Q: What does LDA give for GeSiP2 in P3m1 (at 1 GPa)?
A: The orientationally averaged effective hole mass (harmonic average) is 0.408 m_0.

Task: estimate the PBE+D3 result for cubic antiperovskite trisodium oxybromide.
Answer: average electron effective mass 0.30 m_0

Task: estimate the GFN1-xTB (tight binding) result for trigonal AlAs<sub>3</sub>GaIn in P3m1.
Answer: lowest ω<sub>opt</sub>(Γ) (< 0 if imaginary) 14.07 1/cm

Task: estimate the LAK result for tetragonal Pb<sub>4</sub>Se<sub>5</sub>Sn in I4/mmm (+1% equibiaxial strain in (001)).
Answer: cell volume per atom 31.5 Å3/atom

Task: estimate the TPSS result for orthorhombic BaIPPb in Pmm2 (at p = 1 GPa).
Answer: calculated min. direct gap 0.938 eV

Task: estimate the PBE+D3(BJ) result for monoclinic ordered In<sub>2</sub>S<sub>1.5</sub>Te<sub>1.5</sub> in C2/m.
Answer: E<sub>f</sub> -0.40 eV/atom

Task: estimate the r2SCAN result for rhombohedral As<sub>2</sub>MgTl<sub>2</sub> in R-3m.
Answer: E<sub>f</sub> -0.16 eV/atom

Q: What does PBEsol give for monoclinic Ag<sub>8</sub>KY in C2/m (-1.5% equibiaxial strain in (001))?
A: The electronic density of states near the Fermi level (within about 0.2 eV) is 0.346 states/eV per atom.